[PET-MAD-S 1.6 (machine-learned potential)] (010) CN₂Ta₂W surface (space group Amm2), 7.3 Å film: specific surface energy = 3.4 J/m^2
[DFT (LDA)] 1T-HfS2 (space group P-3m1), sheet, 4 layers: calculated E_g (direct) = 1.664 eV
[DFT-PBE] Fe2GeSi (space group P21), (001) surface, 4.6 Å film: work function Φ = 4.5 eV
[DFT-PBEsol] Au₄Y₃ (space group R3̄), neutral Au-site vacancy (V_Au) (site 3 of 3), 28-atom cell: electronic density of states near the Fermi level (within about 0.4 eV) = 0.659 states/eV per atom